{"formula": "trigonal ZnSiN₂", "sg": "P3m1", "xc": "GW (G0W0@PBE)", "calculated electronic band gap [eV]": 1.97}
{"formula": "monoclinic LiAsBr₄", "sg": "C2/m", "xc": "HSE06", "calculated electronic band gap [eV]": 2.68}